First-principles data

| formula | symmetry | case | functional | remark | result |
|---|---|---|---|---|---|
| periclase (MgO) | - | B_Mg–F_O pair, charge 0 | DFT-r2SCAN | such values missed their lab check | average change in oxygen 1s binding energy from its perfect-crystal value for 2 atoms 2.2 Å from the defect center (initial-state approximation) 1.33 eV; average change in oxygen 1s binding energy from its perfect-crystal value for 2 atoms 2.6 Å from the defect center (initial-state approximation) -0.79 eV; initial-state O 1s BE shift vs. pristine bulk (one atom, 3.3 Å from defect center) -0.81 eV; initial-state O 1s BE shift vs. pristine bulk (one atom, 3.4 Å from defect center) -0.09 eV; average change in oxygen 1s binding energy from its perfect-crystal value for 2 atoms 4.0 Å from the defect center (initial-state approximation) -0.21 eV |
| otherwise hydrogen-terminated Si(110) surface | - | band of the symmetric stretch of H bonded to two Si (one mode per cell) at the reacting site after the step Si2H5* → SiH* + SiH4(g) (at two bonded surface atoms (Si-Si2H5 and Si-H)), 1.3 nm² cell | rev-vdW-DF2 | not checked against measurements; the product may have lower forms | IR intensity per cell with the field normal to the surface 1.2 km/mol |
| gaseous CF3NO | - | name: trifluoronitrosomethane | binary-encounter-Bethe (BEB) theory on G0W0 levels//ωB97X-D3(BJ) | not checked against measurements | Maxwellian electron-impact ionization rate coefficient at T_e = 2 eV 4.1e-17 m³/s; Maxwellian electron-impact ionization rate coefficient at T_e = 3 eV 4.5e-16 m³/s; Maxwellian electron-impact ionization rate coefficient at T_e = 5 eV 4.1e-15 m³/s; Maxwellian electron-impact ionization rate coefficient at T_e = 10 eV 3.1e-14 m³/s |
| β-ZrF₄ (1̄11) surface | - | reaction Zr* + F* + H2(g) → ZrH* + HF(g) at a top Zr atom (originally bonded to 6 F), 1.80 nm² cell | r2SCAN+rVV10 | not checked against measurements | reaction energy of the ligand uptake step 2.38 eV |
| single Mo adatom on monolayer h-BN under 1.5% of biaxial tension | - | - | transition-state theory on PBEsol | the same calculation in r2SCAN+rVV10 missed its lab check on barriers; a barrier under about 0.01 eV isn't resolved; the program warned about an electronic state; the prefactor is assumed, and may be tenfold off; only a scale, as the barrier is under 3 kT | single-path hopping rate in the most favorable direction at 25 °C 5.5e+12 s⁻¹; single-path hopping rate in the most favorable direction at 100 °C 7.1e+12 s⁻¹; single-path hopping rate in the most favorable direction at 250 °C 1e+13 s⁻¹; single-path hopping rate in the most favorable direction at 400 °C 1.3e+13 s⁻¹ |
| N at the Σ13 (510)[001] symmetric tilt grain boundary in bcc W | - | 1.3 solute atoms per nm² | RPBE | the same calculation in r2SCAN missed its lab check | minimum segregation energy over all sites, relative to the most stable bulk W site (negative if bound) -2.51 eV |
| non-crystalline In–Ga–Zn oxide with [In]:[Ga]:[Zn] = 1:4:1 | - | Ga atom (bonded to 4 O; 3.54 Å from the defect) at an O vacancy holding two H (charge 0; as two H on metals; the missing O was bonded to 2 Ga and 1 Zn; nearest metals Ga at 1.8 Å, Ga at 2.4 Å, Zn at 2.6 Å, Ga at 3.0 Å and Ga at 3.6 Å) | HSE06 on r2SCAN geometries | such values missed their lab check; a learned potential made the glass; includes a lasting rearrangement of the glass | ⁷¹Ga quadrupolar coupling constant C_Q 20.8 MHz |
| Ta₂N | P3̄m1 | freestanding 0.44 nm thick membrane with (101̄0) surface orientation, made, 5 atomic layers, both faces Ta-terminated and cut 0.89 Å above the next Ta layer, 300 K, current along [0001] | RPBE on rescaled r2SCAN geometries | not checked against measurements | G_ball/W (ΔE_F = -0.2 eV) 5.24 G₀/nm; G_ball/W (ΔE_F = -0.1 eV) 5.26 G₀/nm; G_ball/W (ΔE_F = +0.1 eV) 5.76 G₀/nm; G_ball/W (ΔE_F = +0.2 eV) 4.76 G₀/nm |
| gas-phase ion-pair production from WCl₅(thf) by electron impact, giving WCl₄(thf)⁺ + Cl⁻ | - | thf: tetrahydrofuran | r2SCAN-D4//ωB97X-D3(BJ) | not checked against measurements | 0 K thermochemical threshold energy 6.47 eV |
| Al(acac)Cl* dissociation to AlCl* and acac* on Al/Ru-terminated RuAl(110) | - | acac: acetylacetonate | harmonic transition-state theory on optB88-vdW//rev-vdW-DF2 | the same calculation in rev-vdW-DF2 missed its lab check on barriers; DFT didn't follow the whole path | log10(k_f/s⁻¹) at 200 °C 6.2; log10(k_f/s⁻¹) at 300 °C 7.6; log10(k_f/s⁻¹) at 400 °C 8.6; log10 of the reverse rate constant in s⁻¹ at 300 °C, per site at unit coverages 12.6 |
| wurtzite AlN | - | B_Al–Nᵢ pair, charge +1, spin 1, about Cs symmetry, nucleus: Al with 4 N at 1.87 to 1.90 Å, 4.2 Å from the atom with the most spin, mean of 2 alike | DFT-HSE06 | the ground state is unsure; the isotropic part lacks core polarization | smallest-magnitude principal component of A(²⁷Al) 5.89 MHz; intermediate-magnitude principal value of the ²⁷Al hyperfine tensor 5.95 MHz; largest-magnitude principal value of the ²⁷Al hyperfine tensor 8.54 MHz |
| the reaction MoOI* → MoO* + I* on Si-terminated Mo5Si3(110) | - | - | harmonic transition-state theory on rev-vdW-DF2 | this method missed its lab check on barriers | log10(k_f/s⁻¹) at 200 °C -3.7; log10(k_f/s⁻¹) at 300 °C -0.7; log10(k_f/s⁻¹) at 400 °C 1.4; log10 of the reverse rate constant in s⁻¹ at 300 °C, per site at unit coverages 1.5 |
| VSi2 | P6222 | interstitial B, most stable site, B next to 4 Si and 4 V, B taken from α-rhombohedral B | r2SCAN+rVV10 on rescaled r2SCAN geometries | not checked against measurements | energy of solution ΔE_sol (ZPE not included) 1.33 eV |
| TiB2 | P6/mmm | interstitial Cl, most stable site, Cl next to 1 B and 3 Ti, Cl taken from HCl with release of H2 | PBEsol on rescaled r2SCAN geometries | not checked against measurements | energy of solution ΔE_sol (ZPE not included) 12.40 eV; zero-point-corrected dissolution energy (zero-point term from r²SCAN) 12.45 eV |
| (111) CuBe surface | Pm3̄m | 15.4 Å slab, relaxed in the 1×1 cell, cut between atomic planes 0.77 Å apart, with Cu outermost on one side and Be on the other, on the side cut with Cu outermost, for the outermost Cu atom | DFT-r2SCAN | - | outward displacement from the ideal bulk position -0.19 Å; lateral atomic relaxation from the bulk-truncated position 0.00 Å; QTAIM atomic charge -0.82 e; d_min(Cu-Be) 2.202 Å |
| intermediate in the aqueous cleavage of the Si-F bond of Si(OH)3-F by OH⁻ | - | no further explicit waters, etchant at 1 mol/L, associative path; at this point: adduct | B3LYP-D4/C-PCM | - | Si–F distance to the leaving group 1.791 Å |
| the reaction Al(CH3)2Cl* → Al(CH3)Cl* + CH3* on Al/Sc-terminated Al3Sc(111) precovered with 10.3 Sc per nm² | - | 1.16 nm² cell | optB88-vdW//rev-vdW-DF2 | the same calculation in rev-vdW-DF2 missed its lab check on clean surfaces' barriers; the barrier may be too high, as the path starts above the reactants' lowest state | transition-state energy relative to the gas-phase reactant -2.34 eV |
| gaseous AlMe(iPr) | - | name: isopropyl(methyl)aluminium | G0W0@ωB97X-D3(BJ)//ωB97X-D3(BJ) | not checked against measurements | electron binding energy of occupied level 13, numbered downward from the highest with degenerate levels taken together 22.0 eV; electron binding energy of occupied level 14, numbered downward from the highest with degenerate levels taken together 24.4 eV |
| the reaction H2* → 2 H* on Si-terminated tetragonal WSi2(112) precovered with 7.2 F per nm² | - | 1.24 nm² cell | harmonic transition-state theory on optB88-vdW//rev-vdW-DF2 | the same calculation in rev-vdW-DF2 missed its lab check on clean surfaces' barriers; the surface itself rearranges; may include a further rebuilding of the surface | log10(k_f/s⁻¹) at 200 °C -0.9; log10(k_f/s⁻¹) at 300 °C 1.0; log10(k_f/s⁻¹) at 400 °C 2.3; log10 of the reverse rate constant in s⁻¹ at 300 °C, per site at unit coverages -0.1; base-10 logarithm of the reaction probability per incident gas molecule at 300 °C, if not blocked by the layer -10.7 |
| the aqueous cleavage of the Si-O bond of Si(OSiH3)2F-OSiH3 (a cluster model of SiO2) by water (helped by F⁻) | - | 3 further explicit waters, etchant at 1 mol/L, associative path | ωB97M-V/SMD//B3LYP-D4 | this method missed its lab check | ΔE‡_elec(gas) contribution to ΔG‡ (25 °C) -62.3 kJ/mol; contribution of implicit solvation to the free energy of activation at 25 °C 37.5 kJ/mol; ΔZPVE term in ΔG‡ (25 °C) 4.9 kJ/mol |
| β-Si₃N₄(0001) with 6.0 × 10¹⁴ NH₂/cm² and 6.0 × 10¹⁴ NH/cm² | - | etch step (*N)ZrF3 + HF(g) → *NH + ZrF4(g) (HF breaking the last Zr-N back bond; once the site has reacted with 2 HF; Zr in place of the reacting Si atom; the site also has a dative bond to *NH2), 1.50 nm² cell | transition-state theory on HSE06-D3(BJ)//r2SCAN+rVV10 | r2SCAN+rVV10 missed its lab check on barriers; the products lie above the transition state | log10 of the rate constant in s⁻¹ for reaction from the adsorbed state at 25 °C -7.9; log10 of the rate constant in s⁻¹ for reaction from the adsorbed state at 250 °C 0.9; log10 of the rate constant in s⁻¹ for reaction from the adsorbed state at 600 °C 5.6 |
| non-crystalline Ga-Zn oxide of metal composition Ga:Zn = 1:2 | - | Ga atom (bonded to 4 O at 1.80 to 1.88 Å), defect-free, quenched sample 6 | DFT-r2SCAN | such values missed their lab check; a learned potential made the glass; the sign means little, as η is near 1 | ⁷¹Ga quadrupolar coupling constant C_Q -11.8 MHz; asymmetry η_Q of the quadrupole coupling tensor 0.97 |
| hydroxyl-covered monoclinic ZrO₂(1̄11) with a bridging OH density of 4.5 × 10¹⁴ cm⁻² | - | Zr atom (in C4H11N2Zr; bonded to 2 N and C, and to 2 O of the surface) of the adsorbed product of the step O-Zr(NMe2)3* → O-Zr(NMe2)(NMeCH2)* + HNMe2 (earlier: Zr(NMe2)4 binds at O-H and loses NMe2 as HNMe2), coverage 0.75 per nm² | HSE06 ΔSCF on r2SCAN+rVV10 geometries | its lab check passed, but had no case like this; its calibration, in a metal, may not carry over; the product may have lower forms; less sure for a transition metal in a compound | Zr 3d5/2 binding energy (referenced to the vacuum level of the adsorbate-free surface, calibrated to one measured line) 184.97 eV |
| NiSi | Pnma | Cᵢ, another low site, C next to 4 Si and 2 Ni, host Ni displaced off the lattice sites, 0.78 Å from the nearest ideal Ni site | RPBE on rescaled r2SCAN geometries | not checked against measurements | energy relative to the most stable r2SCAN site (C with 3 Si and 3 Ni neighbors) excluding zero-point energy 0.16 eV |
| Co replacing Ni at the Σ7 (321) symmetric tilt boundary about [1̄11] in CsCl-type NiAl | - | one solute atom per 0.92 nm² | RPBE | not checked against measurements | segregation energy at the most stable site, relative to a substitutional site in bulk NiAl (negative = favorable segregation) -0.07 eV |
| Rh_2/InP(110) (clean surface) | - | lowest form found, including any reaction with the surface | r2SCAN+rVV10 | this method missed its lab check; an atom lies within the surface; it reacts with the surface, and a lower structure may well be missing | energy gain per atom on clustering of isolated adatoms (positive if clustering is favorable) 0.62 eV |
| non-crystalline Ga-Zn oxide of metal composition Ga:Zn = 1:5 | - | Zn atom (bonded to 4 O; 2.42 Å from the defect) at an O vacancy (charge +2; the missing O was bonded to 1 Ga and 3 Zn; nearest metals Zn at 2.2 Å, Zn at 2.4 Å, Zn at 2.8 Å, Ga at 2.9 Å and Ga at 3.1 Å) | LAK on r2SCAN geometries | such values missed their lab check; a learned potential made the glass; includes a lasting rearrangement of the glass | ⁶⁷Zn quadrupole coupling constant (C_Q) 23.8 MHz |
| single silver atom in place of Ti in the top plane of the Si/Ti-terminated C54 TiSi₂ (131) surface | - | axes a < b < c | RPBE on rescaled rev-vdW-DF2 geometries | the same calculation in rev-vdW-DF2 missed its lab check on pure metals | Ag_Ti defect formation energy with chemical potentials from solid Ag and solid Ti 1.00 eV; segregation energy E_seg with respect to the same type of site at a depth of 4.6 Å (negative if this site is favoured) -1.97 eV |
| non-crystalline In-Zn oxide of metal composition In:Zn = 5:1 | - | In atom (bonded to 5 O at 2.11 to 2.28 Å), defect-free, quenched sample 3 | DFT-r2SCAN | such values missed their lab check, which had only other elements; a learned potential made the glass | ¹¹⁵In C_Q 305 MHz; asymmetry η_Q of the quadrupole coupling tensor 0.73 |
| OsAl | Pm3̄m | freestanding 0.43 nm thick membrane with (111) surface orientation, made, 5 atomic layers, both faces Al-terminated | DFT-r2SCAN | this method missed its lab check on elements' work functions; magnetic here, unlike the bulk, perhaps spuriously | Φ 4.71 eV |
| Ag | Fm3̄m | in shear on (111) along [1-10], other stresses relaxed | DFT-r2SCAN | - | min. phonon freq. (10.5% shear strain, small-supercell q-points, excl. Γ acoustic modes, imaginary if < 0) 1.25 THz |
| product complex of the gas-phase abstraction Cu(P(CH3)3)(acac) + O → Cu(P(CH2)(CH3)2)(acac) + OH | - | triplet; acac: acetylacetonate | ωB97X-D3(BJ) | - | S − S(separated reactants) at 298 K and 1 bar -120.0 J/(mol K); length of the extra copper-oxygen bond connecting the two reaction partners 1.86 Å; Cu-O Mayer bond order (extra bond between the reactants) 0.87; Σq_Hirshfeld (atoms of reactant 1) 0.50 e; excess of spin-up over spin-down electrons on the first reactant's atoms 1.85 |